ordered CdHf₀.₅Ti₀.₅O₃ (space group R3, no. 146), +1.5% strain applied along the [0001] axis
functional: N12
E_strain: 1.132 meV atom⁻¹
stress along the uniaxial loading direction (positive for tension): 2.274 GPa

graphite (C) (space group P63/mmc), +4.5% shear strain between [11-20] and [0001]
functional: LDA
E_strain: 0.295 meV atom⁻¹
τ_shear: 0.246 GPa

Fe2Si (space group P-3m1), +1.6% uniaxial strain along [0001]
functional: PBEsol
E_strain: 3.181 meV atom⁻¹
stress along the uniaxial loading direction (positive for tension): 5.971 GPa

Mn₄Co₈ZnIn₃ (space group Pm-3m, no. 221), biaxially strained by +1% in the (110) plane, cell otherwise fixed
functional: PET-OMat-S (machine-learned potential)
E_strain: 2.478 meV atom⁻¹
average in-plane stress (tensile positive): 3.054 GPa

Sr₂Zn₂As₃ (space group C2/m, no. 12), -1.2% isotropic strain within the (001) plane
functional: PET-OMAD-S (machine-learned potential)
E_strain: 2.105 meV atom⁻¹
average in-plane stress (tensile positive): -1.231 GPa

Cu₃Al (space group P6₃/mmc, no. 194), -0.75% isotropic strain within the (10-10) plane
functional: EAM (force field)
E_strain: 1.258 meV atom⁻¹
average in-plane stress (tensile positive): -2.327 GPa

15R-ZnS, -1.5% strain applied along the [0001] axis
functional: Stillinger-Weber (force field)
E_strain: 0.917 meV atom⁻¹
stress along the uniaxial loading direction (positive for tension): -1.031 GPa

Sc4SeTe2 (space group R-3m), +0.5% biaxial strain in the (11-20) plane
functional: PET-OMat-S (machine-learned potential)
E_strain: 0.471 meV atom⁻¹
average in-plane stress (tensile positive): 0.605 GPa

Be₂Zn₅S₇ (space group R3m, no. 160), +2% isotropic strain within the (0001) plane
functional: PET-MAD-S 1.6 (machine-learned potential)
E_strain: 7.245 meV atom⁻¹
average in-plane stress (tensile positive): 3.106 GPa

MgAl₂GeO₆ (space group P-3m1, no. 164), -0.8% isotropic strain within the (0001) plane
functional: rev-vdW-DF2
E_strain: 1.755 meV atom⁻¹
average in-plane stress (tensile positive): -3.072 GPa

Ga₄Al₃N₃As₄ (space group Imm2, no. 44), +3% isotropic strain within the (010) plane
functional: r2SCAN
E_strain: 19.55 meV atom⁻¹
average in-plane stress (tensile positive): 5.928 GPa

Sc4TiCd5 (space group P4/mmm), -0.5% biaxial strain in the (110) plane
functional: r2SCAN
remark: doubtful
E_strain: 0.544 meV atom⁻¹
average in-plane stress (tensile positive): -0.865 GPa

B3 BeS, -1.5% isotropic strain within the (111) plane
functional: WC
E_strain: 5.142 meV atom⁻¹
average in-plane stress (tensile positive): -3.675 GPa
direction-averaged hole mass m_h (harmonic mean): 0.455 m₀

Mn3Ge (space group Pm-3m), -1.5% uniaxial strain along [001]
functional: PET-OMat-S (machine-learned potential)
E_strain: 0.666 meV atom⁻¹
stress along the uniaxial loading direction (positive for tension): -1.145 GPa

PdSn₃ (space group Pmmn, no. 59), +0.5% isotropic strain within the (001) plane
functional: r2SCAN
E_strain: 0.289 meV atom⁻¹
average in-plane stress (tensile positive): 0.391 GPa

TiPdGe (space group Pnma, no. 62), -0.5% strain applied along the [001] axis
functional: r2SCAN
E_strain: 0.272 meV atom⁻¹
stress along the uniaxial loading direction (positive for tension): -1.111 GPa

TiSiO4 (space group I41/a), +4.5% uniaxial strain along [110], other dimensions held
functional: MACE-MPA-0 (machine-learned potential)
E_strain: 20.77 meV atom⁻¹
stress along the uniaxial loading direction (positive for tension): 15.27 GPa

Ta2Ni3 (space group P4/nmm), +1% biaxial strain in the (001) plane
functional: EAM (force field)
remark: doubtful: it relaxed to a cell whose proportions differ from the given one's by over 8%
E_strain: 0.900 meV atom⁻¹
average in-plane stress (tensile positive): 1.090 GPa

PuPt₂Si₂ (space group P4/nmm, no. 129), biaxially strained by +1.5% in the (001) plane, cell otherwise fixed
functional: PET-OMat-S (machine-learned potential)
remark: not the ground state
E_strain: 7.342 meV atom⁻¹
average in-plane stress (tensile positive): 4.291 GPa

ZnSe (space group P63mc), -2.4% uniaxial strain along [11-20], other dimensions held
functional: Stillinger-Weber (force field)
E_strain: 4.138 meV atom⁻¹
stress along the uniaxial loading direction (positive for tension): -2.525 GPa

ordered Ba₀.₅Sr₀.₅Co₂O₄ (space group P-3, no. 147), -3% strain applied along the [0001] axis
functional: MACE-MPA-0 (machine-learned potential)
E_strain: 4.285 meV atom⁻¹
stress along the uniaxial loading direction (positive for tension): -3.034 GPa

FeIr₄ (space group C2/m, no. 12), biaxially strained by -3% in the (001) plane, cell otherwise fixed
functional: PET-OMat-S (machine-learned potential)
E_strain: 69.88 meV atom⁻¹
average in-plane stress (tensile positive): -28.66 GPa

MgCu₂O₃ (space group Pmmn, no. 59), -1% strain applied along the [100] axis
functional: PET-OMAD-S (machine-learned potential)
E_strain: 0.818 meV atom⁻¹
stress along the uniaxial loading direction (positive for tension): -2.627 GPa

Ga2AlPAs2 (space group Imm2), -2% biaxial strain in the (010) plane
functional: GFN1-xTB (tight binding)
E_strain: 7.174 meV atom⁻¹
average in-plane stress (tensile positive): -2.563 GPa

Be₃Hg₃SeTe₅ (space group P3m1, no. 156), uniaxial ε_[0001] = +2%, ε_⊥ = 0
functional: r2SCAN
E_strain: 3.657 meV atom⁻¹
stress along the uniaxial loading direction (positive for tension): 2.130 GPa

Sr₃Ag₂Zn₂Sb₄ (space group P-3m1, no. 164), +2.25% shear deformation between [1-100] and [0001]
functional: PET-OMAD-S (machine-learned potential)
E_strain: 0.802 meV atom⁻¹
τ_shear: 0.393 GPa

Hf₄GaO₈ (space group F-43m, no. 216), -1.5% isotropic strain within the (001) plane
functional: CHGNet 0.3.0 (machine-learned potential)
E_strain: 0.759 meV atom⁻¹
average in-plane stress (tensile positive): -0.573 GPa

Cd2Zn3S2Te3 (space group R3m), +2% biaxial strain in the (0001) plane, other dimensions held
functional: Stillinger-Weber (force field)
E_strain: 9.217 meV atom⁻¹
average in-plane stress (tensile positive): 2.587 GPa

Co3Al4 (space group I4/mmm), +1.5% biaxial strain in the (001) plane, other dimensions held
functional: MEAM (force field)
remark: doubtful: it relaxed to a cell whose proportions differ from the given one's by over 8%
E_strain: 4.983 meV atom⁻¹
average in-plane stress (tensile positive): 4.080 GPa

Al₆N₅As (space group R3, no. 146), +0.5% isotropic strain within the (0001) plane
functional: SevenNet-l3i5 (machine-learned potential)
E_strain: 0.630 meV atom⁻¹
average in-plane stress (tensile positive): 1.636 GPa

Bi₂S₃ (space group P31c, no. 159), +1.6% isotropic strain within the (0001) plane
functional: PET-OMAD-S (machine-learned potential)
E_strain: 2.341 meV atom⁻¹
average in-plane stress (tensile positive): 0.890 GPa

BeZnHg3Te5 (space group Pm), -1% biaxial strain in the (001) plane
functional: PBEsol
E_strain: 1.571 meV atom⁻¹
average in-plane stress (tensile positive): -0.793 GPa